Calculated properties

formula & symmetry & theory & RMS Fermi velocity v$_F$,rms [10⁵ m/s] \\
\hline
Ge$_4$RhRu$_3$ & R3 & r2SCAN & 2.31 \\
Mn$_2$RhRu & Fm-3m & r2SCAN & 3.53 \\